laihunite (Fe3Si2O8), (100) surface plane by r2SCAN+U → adsorption energy of H on an anion -1.26 eV
La2MoO6 (space group I41/acd), (116) surface by r2SCAN+U → adsorption energy of H on an anion -0.57 eV
(110) alpha-potassium gadolinium tungstate surface by r2SCAN+U → adsorption energy of H on an anion 0.31 eV
(100) neodymium chromite surface (space group Pnma), on: anion by r2SCAN+U → adsorption energy of H on an anion -0.46 eV
(001) CaCo2O4 surface (space group I41/a), on: anion by r2SCAN+U → adsorption energy of H on an anion -1.75 eV
(001) Fe3TiO6 surface (space group P1), on: anion by r2SCAN+U → adsorption energy of H on an anion -0.89 eV
(10-11) huntite-type lanthanum iron borate surface, on: anion by r2SCAN+U → adsorption energy of H on an anion -1.10 eV
(0001) K3V3O8 surface (space group P-3m1) by r2SCAN+U → adsorption energy of H on an anion 0.04 eV
(100) spinel manganese ferrite surface (space group Fd-3m) by r2SCAN+U → adsorption energy of H on an anion -1.18 eV
(10-10) K2Fe4O7 surface (space group P-31m) by r2SCAN+U → adsorption energy of H on an anion -0.67 eV
(100) zircon-type tantalum borate surface, on: anion by r2SCAN meta-GGA → adsorption energy of H on an anion 0.51 eV
(101) BaMg2V2O8 surface (space group I41/acd), on: anion by r2SCAN+U → adsorption energy of H on an anion -0.07 eV
K3MnV2O8 (space group C2/m), (001) surface, on: anion by r2SCAN+U → adsorption energy of H on an anion -0.92 eV
(102) Fe4Ti2O9 surface (space group P1), on: anion by r2SCAN+U → adsorption energy of H on an anion -1.11 eV
Al2VO5 (space group Cmcm), (011) surface, on: anion, u: V 3 by r2SCAN+U with 3 eV on V → adsorption energy of H on an anion -1.79 eV
(010) zinc orthovanadate surface (space group Cmce) by r2SCAN meta-GGA → adsorption energy of H on an anion -0.22 eV
(110) RbGdW2O8 surface (space group C2/c) by r2SCAN+U → adsorption energy of H on an anion 0.25 eV
(100) YTi2O5 surface (space group Pmn21) by r2SCAN+U → adsorption energy of H on an anion 0.27 eV
ilmenite-type ZnTiO3 (space group R-3), (01-12) surface, on: anion by r2SCAN meta-GGA → adsorption energy of H on an anion 0.28 eV
(10-1) Ga2V4O9 surface (space group C2/c) by r2SCAN+U → adsorption energy of H on an anion -0.07 eV
(10-1) Gd2W4O15 surface (space group P-1), on: anion by r2SCAN meta-GGA → adsorption energy of H on an anion 0.16 eV
(010) LiNdTi2O6 surface (space group Pmc21) by r2SCAN meta-GGA → adsorption energy of H on an anion 0.46 eV
(210) tetragonal barium titanate surface (space group P4mm) by r2SCAN meta-GGA → adsorption energy of H on an anion 0.11 eV
(010) Li4Ti5V3O16 surface (space group Cm) by r2SCAN+U → adsorption energy of H on an anion -0.10 eV